DFT results

low-density a-InGaZnO4 (ρ = 4.75 g/cm³), O atom (neighbours Ga at 1.82 Å (which has 4 O), In at 2.11 Å (5 O), In at 2.11 Å (5 O)), defect-free, quenched sample 5, 1 eV broadening, energy scale calibrated to ZnO's measured peak | r2SCAN with a full core hole (remark: such values missed their lab check; a learned potential made the glass) | onset of the O K-edge absorption (where the cross-section reaches 0.25 Mb): 531.99 eV | centroid of the O K-edge absorption (over 528 to 548 eV): 538.53 eV | peak energy of the O K-edge absorption (1st of 4 peaks): 533.6 eV | peak energy of the O K-edge absorption (2nd of 4 peaks): 536.4 eV | peak energy of the O K-edge absorption (3rd of 4 peaks): 538.6 eV | peak energy of the O K-edge absorption (4th of 4 peaks): 546.6 eV